Computed values

Q: What does transition-state theory on rev-vdW-DF2//r²SCAN+rVV10 give for the reaction [C6H6N]* + Si2Cl6 → Cl* + [C6H6N]Si(SiCl3)Cl2 at a full inhibitor layer of aniline (bound by aniline → C6H6N* + ½ H2; 4.5 per nm²) on TiN(100) (clean surface) (10 Pa gas pressure, 1.78 nm² cell) (remark: not checked against measurements; a higher saddle may lie on the way; its electronic state is in doubt; other bonds change too; with estimated vibrations)?
A: The log10 of the reverse rate constant in s⁻¹ at 400 °C is -9.1.

Task: estimate the transition-state theory on r²SCAN+rVV10 result for the reaction C4H7O* → C3H7* + CO* at a full inhibitor layer of butanoic acid (bound by nPrCOOH → C4H7O* + O* + ½ H2; 4.0 per nm²) on bare W(110) (1.48 nm² cell) (remark: this method missed its lab check on layers' densities and losses; the products may lie far above their lowest places; with estimated vibrations).
Answer: log10 of the reverse rate constant in s⁻¹ at 250 °C 11.9

Q: What does transition-state theory on r²SCAN+rVV10 give for the reaction Si(OH)(OtBu)3 → C12H27O4Si* + H* (by O-H scission; Si(OH)(OtBu)3 = tris(tert-butoxy)(hydroxy)silane) at a full inhibitor layer of aniline (bound by aniline → C6H6N* + ½ H2; 1.9 per nm²), less one molecule per cell, on clean ruthenium (0001) surface (10 Pa gas pressure, 1.57 nm² cell) (remark: not checked against measurements; an unconfirmed saddle; other bonds change too; with estimated vibrations)?
A: The log10 of the reverse rate constant in s⁻¹ at 250 °C is 11.2.

Q: What does transition-state theory on r²SCAN+rVV10 give for the reaction MoCl5 → MoCl4* + Cl* at a full inhibitor layer of acetic acid (bound by AcOH + OH* → C2H3O2* + H2O; 4.1 per nm²) on amorphous MoO3 surface bearing 4.1 OH groups per square nanometer, a model of the native oxide on Mo metal (10 Pa gas pressure, 1.46 nm² cell) (remark: not checked against measurements; a product has no bond to the surface, and might desorb; a structure isn't fully relaxed; from a constrained structure, not a true saddle; may be too low, as electrons probably enter the slab's coarsely sampled conduction band; one patch of a glass that a learned potential made; the reference layer relaxed to a lower form; the top may be a constrained point on the way into the layer; with estimated vibrations)?
A: The log10 of the reverse rate constant in s⁻¹ at 400 °C is 6.4.

Task: estimate the transition-state theory on r²SCAN+rVV10 result for the reaction Mo(cht)(CO)3 → C10H7MoO3* + H* (by C-H scission, on the surface's metal atoms; Mo(cht)(CO)3 = tricarbonyl(cycloheptatriene)molybdenum) on distorted cubic TaN(100), bare (10 Pa gas pressure, 1.54 nm² cell) (remark: this method missed its lab check on sticking probabilities; a structure isn't fully relaxed; its electronic state is in doubt; the ideal slab's distortion is peculiar to this cell).
Answer: log10 of the reverse rate constant in s⁻¹ at 250 °C 4.1

Task: estimate the transition-state theory on rev-vdW-DF2//r²SCAN+rVV10 result for the reaction MoOCl3* + H2 → MoHOCl2* + HCl on AlN(0001) (3 NH2 + 1 NH3 on every four surface Al atoms) with the surface product of N-H* + MoOCl4 → N-MoOCl3* + HCl (10 Pa gas pressure, 1.00 nm² cell) (remark: not checked against measurements; the polar slab has an unscreened field; the precursor's own reaction is doubtful).
Answer: log10 of the reverse rate constant in s⁻¹ at 250 °C 8.9, Arrhenius activation energy of the gaseous product's desorption step, 250 °C 0.36 eV, common logarithm of k_des in s⁻¹ for the volatile product at 250 °C 11.6 and log10 of the fraction of impinging molecules that react at 250 °C -10.7

Task: estimate the transition-state theory on optB88-vdW//r²SCAN+rVV10 result for the reaction Ru(PhEt)(Et-chd·H)* + H2 → RuH(PhEt)(Et-chd·H)* + H* (with that H on an atom that held the fragment) on amorphous TiO2 surface with OH groups at a density of 4.1 nm⁻², following the adsorption step Ru(PhEt)(Et-chd) + O-H* → O-Ru(PhEt)(Et-chd·H)* (10 Pa gas pressure, 1.46 nm² cell) (remark: not checked against measurements; a lower path may exist; a product has no bond to the surface, and might desorb; one patch of a glass that a learned potential made; other bonds change too; the precursor's own reaction is doubtful; with estimated vibrations).
Answer: log10 of the reverse rate constant in s⁻¹ at 250 °C 2.7

Q: What does transition-state theory on optB88-vdW//r²SCAN+rVV10 give for the reaction O-H* + Ru(C6H6)(chd) → O-Ru(C6H6)(chd·H)* (Ru(C6H6)(chd) = (benzene)(1,3-cyclohexadiene)ruthenium) on amorphous Al2O3 with 7.2×10¹⁴ OH/cm² (10 Pa gas pressure, 1.11 nm² cell) (remark: r2SCAN+rVV10 missed its lab check on sticking probabilities; a lower path may exist; one patch of a glass that a learned potential made; other bonds change too; the slab has a lower form)?
A: The log10 of the reverse rate constant in s⁻¹ at 250 °C is 3.0.

Q: What does transition-state theory on rev-vdW-DF2//r²SCAN+rVV10 give for the reaction Ru(acac)3 → Ru(acac)2* + acac* (Ru(acac)3 = tris(acetylacetonato)ruthenium) on clean cobalt (0001) surface (10 Pa gas pressure, 1.47 nm² cell) (remark: this method missed its lab check on sticking probabilities; from a constrained structure, not a true saddle; with estimated vibrations)?
A: The log10 of the reverse rate constant in s⁻¹ at 250 °C is 3.6.

Q: What does transition-state theory on r²SCAN+rVV10 give for the reaction Ta(NtBu)(NMe2)3 → Ta(NtBu)(NMe2)2* + NMe2* (Ta(NtBu)(NMe2)3 = (tert-butylimido)tris(dimethylamido)tantalum) at a full inhibitor layer of aniline (bound by aniline → C6H6N* + ½ H2; 2.6 per nm²), less one molecule per cell, on clean molybdenum (110) surface (10 Pa gas pressure, 1.54 nm² cell) (remark: not checked against measurements; from a constrained structure, not a true saddle; with estimated vibrations)?
A: The log10 of the reverse rate constant in s⁻¹ at 250 °C is 4.9.

Q: What does transition-state theory on optB88-vdW//r²SCAN+rVV10 give for the reaction Si(nPr)(OMe)3 → C6H15O3Si* + H* (by C-H scission; Si(nPr)(OMe)3 = trimethoxy(propyl)silane) on bare C54-TiSi2(001) (1.57 nm² cell, gas at 10 Pa) (remark: r2SCAN+rVV10 missed its lab check on sticking probabilities; a lower, reacted state exists; the slab has a lower form)?
A: The log10 of the reverse rate constant in s⁻¹ at 250 °C is 11.3 and the log10 of the fraction of impinging molecules that react at 250 °C is 0.0.

Task: estimate the transition-state theory on r²SCAN+rVV10 result for the reaction Mo(cht)(CO)3 → C10H7MoO3* + H* (by C-H scission, and then H2O leaves to the gas, taking the surface's OH with it; Mo(cht)(CO)3 = tricarbonyl(cycloheptatriene)molybdenum) on OH-terminated wz-CoO(0001), 5.7 bridge-bonded OH per nm², a model for cobalt's native oxide (10 Pa gas pressure, 1.40 nm² cell) (remark: this method missed its lab check on sticking probabilities; a lower path may exist).
Answer: log10 of the reverse rate constant in s⁻¹ at 250 °C 7.5 and log10 of the fraction of impinging molecules that react at 250 °C -7.2